[r²SCAN+D3(BJ)] ZrSnS3Se (Pmn21): cell volume per atom = 24.1 Å^3/atom
[DFT (LDA)] G-phase Ti₆Ni₇Al₁₆, neutral missing Ni atom (v_{Ni}) (site 1 of 2), 29-atom cell, from the pure elements (remark: doubtful: it includes the strain energy of another functional's geometry): formation energy = 1.91 eV